Simulation summary

At the r2SCAN level, trechmannite (AgAsS2) shows a vibrational frequency with the highest IR intensity of 303 cm-1, an absolute infrared intensity of the most intense band of 309 km/mol, a total intensity of the IR-active modes of 736 km/mol and a highest polar LO phonon frequency of 388 cm-1.
According to r2SCAN, tetragonal SrY2PdO5 [P4/mbm] has a vibrational frequency with the highest IR intensity of 633 cm-1, an absolute infrared intensity of the most intense band of 1507 km/mol, a total intensity of the IR-active modes of 7170 km/mol and a highest polar LO phonon frequency of 747 cm-1.
According to r2SCAN, monoclinic K6Si2O7 [P2_1/c] has a vibrational frequency with the highest IR intensity of 914 cm-1, an absolute infrared intensity of the most intense band of 1244 km/mol, a total intensity of the IR-active modes of 6521 km/mol and a highest polar LO phonon frequency of 998 cm-1.
At the r²SCAN+rVV10 and r²SCAN level, orthorhombic Sr2ZnP2 [Ibam] shows a vibrational frequency with the highest IR intensity of 204 cm-1, an absolute infrared intensity of the most intense band of 912 km/mol, a total intensity of the IR-active modes of 2561 km/mol and a highest polar LO phonon frequency of 309 cm-1.
At the r2SCAN level, orthorhombic Ba2PtH6 [Cmce] shows a vibrational frequency with the highest IR intensity of 856 cm-1, an absolute infrared intensity of the most intense band of 3205 km/mol, a total intensity of the IR-active modes of 14827 km/mol and a highest polar LO phonon frequency of 1729 cm-1.
At the r²SCAN+U and HSE06 level, monoclinic CuFe2(P2O7)2 [P2_1/c] shows a vibrational frequency with the highest IR intensity of 1124 cm-1, an absolute infrared intensity of the most intense band of 3667 km/mol, a total intensity of the IR-active modes of 20576 km/mol and a highest polar LO phonon frequency of 1309 cm-1.
According to r2SCAN, PrSF [P4/nmm] has a vibrational frequency with the highest IR intensity of 204 cm-1, an absolute infrared intensity of the most intense band of 840 km/mol, a total intensity of the IR-active modes of 1353 km/mol and a highest polar LO phonon frequency of 405 cm-1.
According to r2SCAN, orthorhombic MgB2C2 [Cmce] has a vibrational frequency with the highest IR intensity of 1186 cm-1, an absolute infrared intensity of the most intense band of 2193 km/mol, a total intensity of the IR-active modes of 5769 km/mol and a highest polar LO phonon frequency of 1302 cm-1.
At the r2SCAN level, trigonal Cu2ScAlO4 [P-3m1] shows a vibrational frequency with the highest IR intensity of 400 cm-1, an absolute infrared intensity of the most intense band of 3815 km/mol, a total intensity of the IR-active modes of 5730 km/mol and a highest polar LO phonon frequency of 807 cm-1.
At the r2SCAN level, monoclinic SrZnV2O7 [P2_1/c] shows a vibrational frequency with the highest IR intensity of 717 cm-1, an absolute infrared intensity of the most intense band of 2193 km/mol, a total intensity of the IR-active modes of 8822 km/mol and a highest polar LO phonon frequency of 989 cm-1.
According to r2SCAN, Sm2TiO5 [Pnma] has a vibrational frequency with the highest IR intensity of 314 cm-1, an absolute infrared intensity of the most intense band of 1423 km/mol, a total intensity of the IR-active modes of 8252 km/mol and a highest polar LO phonon frequency of 874 cm-1.
At the r2SCAN level, Ca2Mg2As2O [I4/mmm] shows a vibrational frequency with the highest IR intensity of 183 cm-1, an absolute infrared intensity of the most intense band of 1261 km/mol, a total intensity of the IR-active modes of 4508 km/mol and a highest polar LO phonon frequency of 468 cm-1.
According to r²SCAN+U+rVV10 and HSE06, hexagonal rubidium manganese tribromide [P6_3cm] has a vibrational frequency with the highest IR intensity of 191 cm-1, an absolute infrared intensity of the most intense band of 190 km/mol, a total intensity of the IR-active modes of 480 km/mol and a highest polar LO phonon frequency of 218 cm-1.
At the r²SCAN+rVV10 and r²SCAN level, Sr2MgAsP [Cmc21] shows a vibrational frequency with the highest IR intensity of 320 cm-1, an absolute infrared intensity of the most intense band of 439 km/mol, a total intensity of the IR-active modes of 1944 km/mol and a highest polar LO phonon frequency of 358 cm-1.
According to r2SCAN, tetragonal Mg2SeS [I-42d] has a vibrational frequency with the highest IR intensity of 310 cm-1, an absolute infrared intensity of the most intense band of 373 km/mol, a total intensity of the IR-active modes of 1348 km/mol and a highest polar LO phonon frequency of 399 cm-1.
According to r2SCAN, trigonal MgCd7O8 [P3m1] has a vibrational frequency with the highest IR intensity of 367 cm-1, an absolute infrared intensity of the most intense band of 3314 km/mol, a total intensity of the IR-active modes of 8754 km/mol and a highest polar LO phonon frequency of 532 cm-1.
At the PBEsol+U level, monoclinic CuV3O8 [Cm] shows a vibrational frequency with the highest IR intensity of 556 cm-1, an absolute infrared intensity of the most intense band of 5233 km/mol, a total intensity of the IR-active modes of 17267 km/mol and a highest polar LO phonon frequency of 1049 cm-1.
According to r²SCAN+U and HSE06, trigonal Al2CrF9 [P-3m1] has a vibrational frequency with the highest IR intensity of 631 cm-1, an absolute infrared intensity of the most intense band of 2107 km/mol, a total intensity of the IR-active modes of 4928 km/mol and a highest polar LO phonon frequency of 792 cm-1.
According to r²SCAN+rVV10 and r²SCAN, Al2SiTe [I-42d] has a vibrational frequency with the highest IR intensity of 450 cm-1, an absolute infrared intensity of the most intense band of 374 km/mol, a total intensity of the IR-active modes of 1385 km/mol and a highest polar LO phonon frequency of 489 cm-1.
According to r²SCAN+U and HSE06, monoclinic VS3O9 [Cc] has a vibrational frequency with the highest IR intensity of 1166 cm-1, an absolute infrared intensity of the most intense band of 3127 km/mol, a total intensity of the IR-active modes of 11849 km/mol and a highest polar LO phonon frequency of 1386 cm-1.
According to r2SCAN, orthorhombic CsBeAsO4 [Pna2_1] has a vibrational frequency with the highest IR intensity of 848 cm-1, an absolute infrared intensity of the most intense band of 701 km/mol, a total intensity of the IR-active modes of 4574 km/mol and a highest polar LO phonon frequency of 1030 cm-1.
According to r²SCAN+U and HSE06, monoclinic Ba2Co(OH)6 [P2_1/c] has a vibrational frequency with the highest IR intensity of 3711 cm-1, an absolute infrared intensity of the most intense band of 574 km/mol, a total intensity of the IR-active modes of 6187 km/mol and a highest polar LO phonon frequency of 3719 cm-1.
According to r2SCAN, NaNbS6 [Cc] has a vibrational frequency with the highest IR intensity of 285 cm-1, an absolute infrared intensity of the most intense band of 151 km/mol, a total intensity of the IR-active modes of 896 km/mol and a highest polar LO phonon frequency of 524 cm-1.
According to r²SCAN and HSE06, monoclinic Sr2Ag(BO3)2 [C2/m] has a vibrational frequency with the highest IR intensity of 1146 cm-1, an absolute infrared intensity of the most intense band of 4156 km/mol, a total intensity of the IR-active modes of 8672 km/mol and a highest polar LO phonon frequency of 1415 cm-1.